compound; space group; system; method; remark; result
a-In-Zn-O (cation ratio In:Zn = 1:5); -; "O atom (bonded to 4 Zn; 2.71 Å from the defect) at interstitial H (charge +1; as a hydroxyl; nearest metals Zn at 2.2 Å, Zn at 2.4 Å, Zn at 2.6 Å, Zn at 2.7 Å and In at 2.8 Å)"; LAK on r2SCAN geometries; "such values missed their lab check; a learned potential made the glass"; ¹⁷O C_Q -2.74 MHz
clean Cu(100); -; "C atom (bonded to H, 2 C and Hf; one of 5 alike) of intact adsorbed HfCp(NMe2)3, areal coverage of 0.99 per square nanometer"; r2SCAN ΔSCF on r2SCAN+rVV10 geometries; not checked against measurements; initial-state part of the C 1s shift (relative to C bonded to H, 2 C and Hf in gaseous HfCp(NMe2)3, after adding the adsorbate-free surface's work function) 1.79 eV
Al-doped polar orthorhombic ZrO2 (Pca2₁) with Al on 6.25% of cation sites, compensating vacancies on 1.56% of O sites, and the dopants filling adjacent cation planes normal to b in turn; -; mechanically free Zr30Al2O63 cell, single-domain switching by way of Pbcm, oxygen traversing the cation layers; PBEsol; not checked against measurements; "ferroelectric switching barrier 145.5 meV per formula unit; E_reversed − E_initial (dopants fixed in place) 0.1 meV per formula unit; Ps = ΔP/2 along the c axis 74.2 μC/cm2"
neutral complex [CeF3(H2O)4] in water; -; pentagonal bipyramidal, doublet; ωB97M-V/SMD//B3LYP-D4 with 12 explicit outer waters; -; combined IAO charge of all outer-sphere H2O molecules -0.10 e
a-In-Zn-O (cation ratio In:Zn = 1:2); -; "In atom (bonded to 6 O; 3.88 Å from the defect) at an O vacancy holding one H (charge -1; as H on metal; the missing O was bonded to 3 In and 2 Zn; nearest metals In at 1.8 Å, Zn at 2.1 Å, In at 2.3 Å, In at 2.8 Å and Zn at 2.9 Å)"; LAK on r2SCAN geometries; "such values missed their lab check, which had only other elements; a learned potential made the glass; it may ionize in a larger cell; metals trap two of the electrons, and in HSE06 such forms are almost never as stable as charge +1"; C_Q(¹¹⁵In) -173 MHz
the aqueous cleavage of the Ge-H bond of Ge(SiH3)3-H (a cluster model of SiGe) by water (helped by NH3); -; 3 further explicit waters, etchant at 1 mol/L, direct path with no adduct; B3LYP-D4/C-PCM; "this method missed its lab check; ωB97M-V's barriers for Ge and SiGe are far above those from measured etch rates"; free energy rise between the two structures that determine the ωB97M-V barrier (25 °C) 142.5 kJ mol⁻¹
HfZrO4; Pc; Sc on Hf's site next to W on Hf's site, polar orthorhombic phase, Hf and Zr in alternate (001) planes, charge 0, spin 1/2, about C1 symmetry, nucleus: O with 1 W at 1.96 Å, 2 Zr at 2.13 to 2.23 Å and 1 Sc at 2.49 Å, 1.96 Å from the atom with the most spin; HSE06; -; "¹⁷O A-tensor eigenvalue of smallest magnitude 5.29 MHz; principal component of A(¹⁷O) with the second-largest magnitude -6.28 MHz; principal component of A(¹⁷O) with the largest absolute value 8.04 MHz; core correction A1c to the ¹⁷O Fermi-contact hyperfine coupling 0.44 MHz"
initial transition state for cleaving the Si-Si bond of SiH2(SiH3)-SiH3 (cluster model of Si) with aqueous HF2⁻; -; "2 further explicit waters, etchant at 1 mol/L, associative path; at this point: Si-F forms"; B3LYP-D4/C-PCM; -; "Si-Si bond distance (bond to the leaving group) 2.340 Å; magnitude of the imaginary vibrational frequency 94 cm-1; forming Si–F bond distance 2.261 Å; angle of the bond being formed to the leaving-group bond 85 °"
amorphous In-Ga-Zn-O (In:Ga:Zn = 2:1:2); -; "O atom (bonded to 3 In and 1 Zn; 3.00 Å from the defect) at an O vacancy with one H 2.2 Å away (charge -1; as H on metal; the missing O was bonded to 1 In and 3 Zn; the metals nearest to the vacant site are Zn at 1.5 Å, In at 1.9 Å, Zn at 2.4 Å, Zn at 2.5 Å and Zn at 3.7 Å)"; HSE06 on r2SCAN geometries; "such values missed their lab check; a learned potential made the glass; metals trap two of the electrons, and in HSE06 such forms are almost never as stable as charge +1"; ¹⁷O C_Q 1.44 MHz
intermediate 2 of the aqueous Si(OH)3-OSi(OH)3 + HF reaction (Si-O bond breaking, cluster model of SiO2); -; "4 further explicit waters, etchant at 1 mol/L, associative path; at this point: adduct"; ωB97M-V/SMD//B3LYP-D4; -; "Wiberg bond index of the Si–O bond to the leaving group 0.38; partial charge on the central Si from IAO population analysis 1.93 e; leaving O atom charge (IAO) -0.86 e; Wiberg bond index (WBI) for the new Si-F bond 0.53"
the reaction Si(CH3)2(N(CH3)2)* → Si(CH3)(N(CH3)2)* + CH3* on W(110); -; -; RPBE//rev-vdW-DF2; -; activation barrier relative to the adsorbed reactant 0.61 eV
polar orthorhombic (Pca21) ZrO2 with Nd on 6.25% of the cation sites and compensating vacancies on 1.56% of the O sites; -; (001) film at 0% biaxial strain, one quasi-random Zr30Nd2O63 cell, uniform polarization reversal with oxygen crossing the cation planes, through Pbcm; r²SCAN; not checked against measurements; "ferroelectric switching barrier 139.2 meV per formula unit; E_reversed − E_initial (dopants fixed in place) 4.4 meV per formula unit; Ps = ΔP/2 along the c axis 67.5 μC/cm2"
β-phase Si3N4 (0001) surface with areal densities of 6.0 NH2/nm² and 6.0 NH/nm²; -; "band of the wag of NH2 bonded to Hf and Si (the lower in wavenumber of 2 such; one mode per cell) at the reacting site after the step N-HfCl2(NH2)* + NH3 → N-HfCl(NH2)2* + HCl (earlier: HfCl4 binds at N-H and loses Cl as HCl, then NH3 replaces the grafted group's Cl with NH2, releasing HCl), supercell cross-section 1.5 nm²"; PBEsol; "not checked against measurements; the product may have lower forms; rough, from few k-points"; IIR per cell (in-plane, x + y) 160 km/mol
a-Ga-Zn-O (cation ratio Ga:Zn = 1:2); -; nearest metal to an H on metal at an O vacancy holding one H (charge +1); LAK ΔSCF on r2SCAN geometries; "not checked against measurements; a learned potential made the glass; some sites include a lasting rearrangement of the glass"; "dispersion (1 s.d.) of gallium 2p core-level shifts among the 16 such sites occupied by gallium 0.25 eV; dispersion (1 s.d.) of zinc 2p core-level shifts among the 5 such sites occupied by zinc 0.20 eV"
ZnInGaO4; R3m; Mn on In's site, ordered model, charge +1, 3 unpaired electrons; PBEsol (partly with r2SCAN force constants) + T-matrix; "not checked against measurements; the defect's scattering is probably a little low; a charged defect's resonance can depend on the cell's size; leaves out scattering by the defect's spin or reorientation; the change in the bonds probably reaches beyond the atoms calculated; the real, disordered material conducts heat much less well"; lowest phonon scattering resonance frequency (sharp or broad) from phase-shift analysis 2.4 THz
gas-phase dissociative ionization e⁻ + SiPhCl3 → SiPhCl2⁺ + Cl + 2 e⁻; -; -; CCSD(T)//ωB97X-D3(BJ); not checked against measurements; thermodynamic threshold (T = 0 K) 11.55 eV
reaction 5 TaF5(g) + 10.16 SiHCl3(g) + 11.97 H2(g) → Ta5Si3(s) + 60/17 SiF4(g) + 3.627 SiHF3(g) + 518/17 HCl(g); -; -; ωB97M-V with measured sublimation enthalpies and rev-vdW-DF2's formation energy of the solid; this method missed its lab check; ΔrH(298 K) 10.76 eV
H diffusion in bulk Rh; -; -; r2SCAN+rVV10; the same calculation in r2SCAN missed its lab check; diffusion barrier of interstitial H 0.41 eV
4H-carborundum; -; Be–P complex (Be_Si–P_C), 4H polytype, charge 0, spin 1/2, on the hexagonal site of Si and the quasi-cubic site of C, about C1 symmetry, nucleus: P with 1 Be at 2.12 Å and 3 Si at 2.16 to 2.17 Å, part of the defect and with the most spin; r2SCAN on HSE06 geometries; -; ∫(ρ↑ − ρ↓) dV over the atom's Voronoi cell 0.218 electrons
clean Mo(110); -; band of the antisymmetric Mo-N stretch of NH2 bonded to two Mo (one mode per cell) at the reacting site before the step NH2* → NH* + H* (earlier: NH2 is adsorbed alone), supercell cross-section 1.1 nm²; rev-vdW-DF2; not checked against measurements; IR intensity per cell with the field normal to the surface 0.0 km/mol
low quartz (silicon dioxide); -; Cd substituting for Si, charge -1, spin 1/2, about C1 symmetry, nucleus: O with 1 Si at 1.57 Å and 1 Cd at 2.05 Å, 2.97 Å from the atom with the most spin; HSE06; -; "¹⁷O hyperfine coupling (Axx + Ayy + Azz)/3 -7.05 MHz; electron–nuclear dipolar coupling constant T for ¹⁷O (A∥ = A_iso + 2T) -5.26 MHz; ∫(ρ↑ − ρ↓) dV over the atom's Voronoi cell 0.029 electrons; s contribution to the site's PAW-sphere spin magnetisation 0.001 electrons; PAW-sphere p spin population of the atom 0.026 electrons"
uncovered TiN(100); -; band of the antisymmetric deformation of CH3 bonded to Si (6 modes per cell) at the reacting site after the step SiMe3Cl → SiMe3* + Cl*, supercell cross-section 1.2 nm²; PBEsol; "not checked against measurements; the product may have lower forms"; IR intensity per cell with the field normal to the surface 5.4 km/mol
ferroelectric orthorhombic hafnium dioxide; -; Sc substituting for Hf, total magnetic moment 2 μB for q = +1 and 1 μB for q = 0; HSE06; "the same atoms are lower as another defect; such energies were too low in their lab check"; "vertical photoluminescence energy for electron capture at charge +1 4.31 eV; vertical absorption energy for exciting a valence band electron to the defect at charge +1 1.78 eV"
regular Si-Si bond with added NH near the interface of SiO2 on relaxed Si0.25Ge0.75(001); -; 0.7 Å deep in Si0.25Ge0.75, measured from interface 2; HSE06; "one site in one model; one charge is only metastable; a lower structure may be missing; its rebonding leaves an atom further out short of a bond; this method missed its lab check"; "0/-1 trap level above the Si0.25Ge0.75 valence band edge 2.28 eV; 0/-2 trap level above the Si0.25Ge0.75 valence band edge 1.60 eV; -1/-2 trap level above the Si0.25Ge0.75 valence band edge 0.93 eV"
bixbyite indium sesquioxide; Ia-3, #206; Sn–O complex (Sn_In–O_i), charge 0, spin 1/2, on the In site with 6 O at a mean 2.19 Å, about C1 symmetry, nucleus: In with 6 O at 2.13 to 2.31 Å, 3.17 Å from the atom with the most spin; HSE06; "this charge is never the stable one; the isotropic part lacks core polarization"; "A_iso(¹¹⁵In) -54.7 MHz; axial component of the ¹¹⁵In hyperfine tensor, (A∥ − a_iso)/2 -1.22 MHz"
the aqueous cleavage of the Si-Si bond of SiF3-SiH2SiH3 (a cluster model of silicon) by OH⁻; -; 3 further explicit waters, etchant at 1 mol/L, associative path; r2SCAN-D4/SMD//B3LYP-D4; this method missed its lab check; "relative Gibbs energy of the pre-reactive complex (25 °C, separated reactants as zero) 33.4 kJ mol⁻¹; Gibbs free energy at 25 °C of adduct intermediate Int1 referenced to the infinitely separated reactants 5.1 kJ mol⁻¹; free energy of intermediate 2 (an adduct) with respect to the isolated reactants at 25 °C -69.9 kJ mol⁻¹; Gibbs energy of the third transition state relative to the separated reactants, Si-Si breaks, 25 °C -10.5 kJ mol⁻¹; Gibbs energy at 25 °C of the third reaction intermediate (bond broken, new group bonded to the center) minus that of the separated reactants -30.0 kJ mol⁻¹; ΔG‡ of TS4 measured from the separated reactants at 25 °C (step with 2 H transfers) -29.1 kJ mol⁻¹"
bond scission of adsorbed SiF2 that gives SiF* and F* on iridium (100); -; -; rev-vdW-DF2; -; "transition-state F–Si bond length for the bond being broken 2.39 Å; ν‡ (magnitude of the imaginary frequency, fixed slab) 126 cm-1; q_ads(TS), net Bader charge 0.30 e; ΔZPE‡ (forward) -0.03 eV"
a-In-Ga-O (cation ratio In:Ga = 3:1); -; "O atom (bonded to 4 In; to 3 In and 1 Ga without the defect; 2.51 Å from the defect) at interstitial H (charge -1; as a hydroxyl; nearest metals In at 2.5 Å, In at 2.5 Å, In at 2.6 Å, In at 2.8 Å and In at 3.2 Å)"; HSE06 on r2SCAN geometries; "such values missed their lab check; a learned potential made the glass; metals trap two of the electrons, and in HSE06 such forms are almost never as stable as charge +1; includes a lasting rearrangement of the glass"; ¹⁷O C_Q 1.88 MHz
a single Sn adatom on bare Si(100), with buckled dimers (p(2×2)); -; -; rev-vdW-DF2; "the same calculation in r2SCAN+rVV10 missed its lab check on barriers; probably depends on the cell's size; assumes that the spin changes freely along the path"; second-lowest directional hopping barrier for surface diffusion 0.521 eV
clean Ru(0001); -; "band of the skeletal bend at N bonded to two C and two Ru (mixed with the rock of CH3 bonded to N; symmetric Ru-N stretch of N bonded to two C and two Ru; the higher in wavenumber of 2 such; one mode per cell) at the reacting site after the step SiMe3* → SiMe2* + Me* (earlier: SiMe3(NMe2) dissociates at its bond to NMe2), supercell cross-section 1.0 nm²"; r2SCAN+rVV10; "such values missed their lab check in r2SCAN+rVV10; the product may have lower forms"; "harmonic vibrational wavenumber ν̃ 519 cm-1; harmonic wavenumber after deuteration (H → D) 442 cm-1"
(110)-oriented germanium in which every top surface atom carries one H atom; -; etch step (*Ge)(*GeH)2GeH + Br(g) → (*Ge)(*GeH)2Ge• + HBr(g) (Br• taking H), supercell cross-section 1.36 nm²; r2SCAN+rVV10; "this method missed its lab check on barriers; a barrierless path may exist; a higher saddle may lie on the way; a lower path may exist; other bonds change too; semilocal DFT tends to lower or remove radicals' barriers; the etchant has already bound at the start; the saddle covers only part of the step; the saddle may be that of another motion"; backward activation energy Ea,b (adsorbed products as reference) 0.45 eV
rhombohedral barium titanium oxide; -; interstitial Ni atom; HSE06; "a lower state may be missing; this method missed its lab check on levels"; photoluminescence linewidth at 300 K for recombination of a valence-band hole with the defect in charge state +1 0.79 eV